{"formula": "zinc-blende GaAs", "sg": "F-43m", "case": "interstitial C, in its lowest form at each charge", "xc": "DD-r2SCAN", "remark": "the spin is unsure", "lowest principal value of the elastic dipole (positive if it expands the crystal) (charge 0) [eV]": -0.3, "middle principal value of the elastic dipole (positive if it expands the crystal) (charge 0) [eV]": 7.5, "highest principal value of the elastic dipole (positive if it expands the crystal) (charge 0) [eV]": 12.9}
{"formula": "diamond-cubic Ge", "sg": "Fd-3m", "case": "Sb on Ge's site next to a vacancy of Ge, in its lowest form at each charge", "xc": "HSE", "remark": "the spin is unsure", "lowest principal value of the elastic dipole (positive if it expands the crystal) (charge -1, Fermi level at the valence band top) [eV]": -6.3, "middle principal value of the elastic dipole (positive if it expands the crystal) (charge -1, Fermi level at the valence band top) [eV]": -6.3, "highest principal value of the elastic dipole (positive if it expands the crystal) (charge -1, Fermi level at the valence band top) [eV]": 0.6}
{"formula": "C-type Y2O3", "case": "nearest-neighbor Zr_Y–Si_Y pair, minimum-energy configuration at every charge state", "xc": "r²SCAN", "remark": "the supercell may bias an open shell's anisotropy; not checked against measurements", "lowest principal value of the elastic dipole (positive if it expands the crystal) (charge -1, Fermi level at the valence band top) [eV]": -8.8, "middle principal value of the elastic dipole (positive if it expands the crystal) (charge -1, Fermi level at the valence band top) [eV]": 2.9, "highest principal value of the elastic dipole (positive if it expands the crystal) (charge -1, Fermi level at the valence band top) [eV]": 4.7}
{"formula": "baddeleyite-type HfO2", "case": "nearest-neighbor Ta_Hf–Si_Hf pair, minimum-energy configuration at every charge state", "xc": "HSE", "remark": "not checked against measurements", "lowest principal value of the elastic dipole (positive if it expands the crystal) (charge +1, Fermi level at the valence band top) [eV]": -21.1, "middle principal value of the elastic dipole (positive if it expands the crystal) (charge +1, Fermi level at the valence band top) [eV]": -3.5, "highest principal value of the elastic dipole (positive if it expands the crystal) (charge +1, Fermi level at the valence band top) [eV]": -0.1}